Calculated properties

With DFT (PBEsol), we obtain for PbZrO3 (lead zirconate) [P4mm, No. 99] an electron band mass of 0.33 m₀.
Calculations on CuAgPdSn [Pm] (1 + 1 superlattice) with r2SCAN meta-GGA yield a calculated energy gap of 0.00 eV.
With PET-OMat-S (machine-learned potential), we obtain for BiLuPSc [P2_1/m, No. 11] (2:2 superlattice) a bulk elastic modulus of 71 GPa.
With DFT-LDA, we obtain for a 2D sheet of SnS2 (tin disulfide) (bilayer, 180° twist, S on top of S) an electron affinity of 5.65 eV.
Calculations on a sheet of Bi2SeTe2 with PBE+D3 (remark: doubtful: it includes the strain energy of another functional's geometry) yield a ΔH_f of -0.24 eV per atom.
Calculations on a 2D sheet of GeSe (germanium selenide) with DFT-LDA (remark: doubtful) yield an electron affinity of 3.99 eV.
Calculations on ordered In0.5Al0.5ScO3 [R3, No. 146] with DFT-LDA yield a density of 5.047 g/cc, a mean distance to the closest neighbouring atom of 1.963 Å, an a-axis length of 5.193 Å, a cell length c of 13.85 Å and an average distance from Sc to its 6 nearest neighbors of 2.104 Å.
With SevenNet-0 (machine-learned potential), we obtain for SiTeTh [I4/mmm, No. 139] a ΔH_f of -0.92 eV per atom.
Calculations on MoTeSe [R3m] with GW (G₀W₀@PBE) yield a calculated energy gap of 0.81 eV.
With DFT-LDA, we obtain for CoIrRu [P3m1, No. 156] an a-axis length of 2.629 Å, a cell length c of 6.266 Å, a density of 15.59 g/cc, a mean distance to the closest neighbouring atom of 2.527 Å and an average distance from Ru to its 12 nearest neighbors of 2.609 Å.
Calculations on a 2D sheet of BiSbSe3 (bilayer, 0° twist, Se over deeper-lying Se) with PBE+D4 yield an interlayer binding energy E_b of the two sheets of 0.385 J/m².
Calculations on InAl2N3 [Imm2] with DFT (PBE) yield a volume per atom of 12.2 A^3/atom.
Calculations on ordered Mo0.5W0.5B2 [P-6m2, No. 187] (2:2 superlattice) with PET-MAD-S 1.6 (machine-learned potential) yield a Debye temperature derived from elastic moduli of 700.8 K.
With DFT (PBEsol), we obtain for ordered TiTa0.5Nb0.5Ru2 [P4/mmm, No. 123] (2:2 superlattice) a density of 10.87 g/cc.
With DFT (PBE), we obtain for TaV [Cmmm, No. 65] (3:3 superlattice) a calculated energy gap of 0.00 eV.
Calculations on a sheet of HfSeTe (two layers, turned 180°, Te over Hf) with vdW-DF2 yield a calculated minimum direct energy gap of 0.775 eV.
Calculations on ordered SnPbSSe0.5Te0.5 [Pm, No. 6] (2:2 superlattice) with PET-OMAD-S (machine-learned potential) yield a bulk elastic modulus of 37 GPa.
With DFT (PBE), we obtain for a 2D sheet of Sb2SnTe4 a calculated energy gap of 0.65 eV.
With r2SCAN meta-GGA, we obtain for a 2D sheet of Bi2Se2Te (parallel bilayer, Se-on-Se stacking) an electron affinity of 4.69 eV.
With MACE-MPA-0 (machine-learned potential), we obtain for BaO6SnSrZr [Pmmm, No. 47] (1:1 superlattice) a Γ-point frequency of the computational cell's topmost phonon branch of 717.5 cm-1.
Calculations on ordered Ta0.5Nb0.5As0.25P0.75 [Pm, No. 6] (2:2 superlattice) with DFT (PBE) yield a volume per atom of 16.4 A^3/atom.
With DFT (PBEsol), we obtain for Co8PdRu [P2/c, No. 13] (2:2 superlattice) a density of 10.06 g/cc, a mean distance to the closest neighbouring atom of 2.428 Å, an a-axis length of 6.135 Å, a cell length b of 5.103 Å, a cell length c of 8.321 Å and a β (conventional cell) of 120.7 deg.
Calculations on PbSiTi2 [Pmmm, No. 47] with DFT (PBEsol) (remark: doubtful: the cell's symmetry or starting geometry may have kept it from a lower structure) yield an electronic density of states near the Fermi level (within about 0.4 eV) of 0.765 states/eV per atom.
Calculations on ordered Hf0.5Zr0.5SSe [P3m1, No. 156] (2:2 superlattice) with PET-MAD-S 1.6+D3(BJ) (machine-learned potential) yield a volume per atom of 23.9 A^3/atom.